According to ωB97X-D3(BJ), gaseous Ta(NMe2)5 (name: pentakis(dimethylamido)tantalum (PDMAT)) has a Ta Hirshfeld charge of 0.73 e, a min. Hirshfeld charge, single NMe2 ligand of -0.16 e and a maximum Hirshfeld group charge q(NMe2) of an individual dimethylamido ligand of -0.11 e. At the PBEsol level, the band of the twist of NH2 bonded to Hf and Si (mixed with the rock of NH2 bonded to Hf and Si; 2 modes per cell) at the reacting site after the step N-H* + Hf(OMe)4 → N-Hf(OMe)3* + MeOH on β-Si$_3$N$_4$(0001) covered with NH$_2$ (6.0 nm⁻²) and NH (6.0 nm⁻²) (1.5 nm² cell) (remark: such values missed their lab check in r2SCAN+rVV10; the product may have lower forms) shows an intensity-weighted centroid of the harmonic frequencies of 922 1/cm.